Computed values

r²SCAN predicts that triclinic Na4PuO4(OH)3·2H2O in P-1 has a formation enthalpy of -1.63 eV atom⁻¹. r²SCAN predicts that orthorhombic SrPtAs2 in Cmcm has a g(EF) of 0.29 per eV per atom. r²SCAN+rVV10 shifted to the HSE06 gap gives K2NaGaAs2 in Ibam a na(589 nm) of 3.18, an index of refraction along b at a wavelength of 589 nm of 3.22 and a RI at 589 nm (along c) of 3.39. r²SCAN gives cubic Y3ZrO in Pm-3m a mean atoms-in-molecules (AIM) basin volume for Y of 20.5 Å^3, a mean atoms-in-molecules (AIM) basin volume for Zr of 41.5 Å^3 and a mean atoms-in-molecules (AIM) basin volume for O of 13.6 Å^3. r²SCAN+rVV10 predicts that C8H8Br2Pt in P21/c has an energy above the convex hull of 185 meV per atom, an atomisation energy per atom of 4.71 eV atom⁻¹, a crystal density of 3.43 g/cm^3 and a formation energy with SOC of 0.006 eV atom⁻¹. r²SCAN gives Ir4Ga8B in I41/acd an occupation n_2p per B atom of 2.3 and a centroid of the occupied B 2p PDOS (EF = 0) of -5.22 eV. r²SCAN gives rhombohedral Mg2Zr2C in R-3m an electric field gradient (EFG) Vzz at magnesium nuclei of -1.06 ×10²¹ V/m², an EFG asymmetry parameter η at the Mg site of 0.00, an abs(CQ) for Mg of 5.12 MHz, a maximum magnesium nuclear quadrupole resonance (NQR) frequency of 1.54 MHz, an electric field gradient (EFG) Vzz at zirconium nuclei of 6.39 ×10²¹ V/m² and an EFG asymmetry parameter η at the Zr site of 0.00. r²SCAN shifted to the HSE06 gap gives NaSF5 in Pnma a static index of refraction (electronic only) of 1.47, a high-frequency dielectric constant ε∞ of 2.17, a n(589 nm) of 1.49, a zero-frequency electronic birefringence Δn(0) of 0.118, an optical birefringence at 589 nm of 0.124 and a Vd of 54. r²SCAN gives cubic Ca3MgO in Pm-3m a modulus of rigidity of 26.4 GPa, a Young's modulus E of 66.0 GPa, a Poisson's ratio of 0.25, a crystal density of 2.19 g/cm^3, a B of 44.1 GPa and an elastic anisotropy index Aᵁ of 2.3. r²SCAN+rVV10 gives PSeCl9 in Ima2 a mean atoms-in-molecules (AIM) basin volume for P of 5.9 Å^3, a mean atoms-in-molecules (AIM) basin volume for Se of 14.1 Å^3 and a mean atoms-in-molecules (AIM) basin volume for Cl of 29.3 Å^3. HSE predicts that trigonal Eu8(CN)(CN2)3I9 in P3m1 has a computed Eg (direct) of 2.60 eV and a computed band-gap energy (incl. SOC) of 2.31 eV. r²SCAN+SOC predicts that triclinic C16H12F3NO2 in P-1 has a valence-band spin splitting Δv of 0.00 meV, a spin-splitting parameter α of the valence band of 0.00 eV Å, a conduction band spin-splitting energy of 0.00 meV and a spin-splitting coefficient α for conduction electrons of 0.00 eV Å. r²SCAN gives tetragonal Zr3Ru2Zn in P4/mmm (remark: metallic, and in good metals electrons carry most of the heat) a bulk-to-shear modulus ratio of 2.13, a longitudinal sound velocity of 5.53 km s⁻¹, a transverse acoustic velocity of 2.97 km s⁻¹, a mean acoustic wave velocity of 3.32 km s⁻¹, a θD of 379 K and a minimum lattice contribution to the thermal conductivity of 0.94 W/mK. r²SCAN+U gives V3O5F in P-1 an electron effective mass m* of 1.70 mₑ. r²SCAN gives monoclinic Mg3WO6 in P21/c a modulus of rigidity of 89.2 GPa, a Young's modulus E of 225 GPa, a Poisson's ratio of 0.26, a crystal density of 5.74 g/cm^3, a B of 153 GPa and an elastic anisotropy index Aᵁ of 0.13. r²SCAN predicts that rhombohedral Fr2KAl3F12 in R-3m has an electron effective mass m* of 0.46 mₑ. r²SCAN predicts that orthorhombic W3CrB3 in Cmcm has a density of states at the Fermi energy including spin-orbit interaction of 0.37 per eV per atom and an E_coh with spin-orbit coupling of 6.74 eV atom⁻¹. r²SCAN gives orthorhombic YScO3 in Imma an electron mass parallel to the a-axis of 0.65 mₑ, an electron effective mass along c of 0.88 mₑ and a me*[010] of 0.96 mₑ. r²SCAN+rVV10 shifted to the HSE06 gap predicts that rhombohedral Tl2InGaBr6 in R-3 has a computed E_onset − Eg of 0.41 eV, an E_onset (direct absorption, α = 10/μm) of 2.48 eV, a direct optical absorption coefficient α at λ = 589 nm of 0.00 per μm and a maximum theoretical PV efficiency for a 0.5-micrometer-thick absorber (direct absorption only) of 10.8 %. r²SCAN predicts that FeNi3As2 in P-1 has a g(EF) of 0.53 per eV per atom. r²SCAN+rVV10 shifted to the HSE06 gap gives triclinic Hg3OCl2 in P-1 an E_onset (direct absorption, α = 1/μm) of 3.07 eV, a computed E_onset − Eg of 0.09 eV, an E_onset (direct absorption, α = 10/μm) of 3.19 eV, a direct optical absorption coefficient α at λ = 589 nm of 0.00 per μm and a maximum theoretical PV efficiency for a 0.5-micrometer-thick absorber (direct absorption only) of 3.6 %. r²SCAN predicts that Ca4RhCu in C2/c has an occupation n_4d per Rh atom of 9.0, a centroid of the occupied Rh 4d PDOS (EF = 0) of -1.93 eV, an occupation n_3d per Cu atom of 9.9 and a centroid of the occupied Cu 3d PDOS (EF = 0) of -2.87 eV. r²SCAN gives GaTiTaO6 in P42nm a single-crystal elastic constant C11 of 301 GPa, a single-crystal elastic constant C12 of 197 GPa, a single-crystal elastic constant C13 of 169 GPa, a single-crystal elastic constant C33 of 483 GPa, a single-crystal elastic constant C44 of 120 GPa and a single-crystal elastic constant C66 of 216 GPa. r²SCAN predicts that tetragonal Fe2NiCuN in P4/mmm has a saturation magnetization of 1.27 T and a spin polarization at the Fermi level of -63 %.